Calculated properties

Crystal & Symmetry & Case & Functional & Result \\
\hline
MAX-phase CGaMo2 & - & Bi_Mo, 1/16 substitution & PET-MAD-S 1.6 (machine-learned potential) & substitution energy 3.7 eV \\
Ba9In4N & P-1 & - & r²SCAN & unit cell dimension a 5.962 Å; unit-cell parameter b 10.38 Å; unit-cell parameter c 10.38 Å \\
CrAl & P4/nmm & - & r²SCAN & unit cell dimension a 2.974 Å; unit-cell parameter c 5.818 Å \\
Bi2CaSn2 & R-3m & - & PET-OMAD-S (machine-learned potential) & heat of formation -0.3 eV atom⁻¹ \\